Calculated properties

compound  symmetry  case  theory  density of states within about 0.4 eV of the Fermi energy [states/eV per atom]
Ti4C3N  Pm-3m  neutral C(N) center, cell size N_atoms = 32  PBEsol  0.227
δ-HfN  -  Pt(Hf) center, site fraction 1/16  r2SCAN  0.282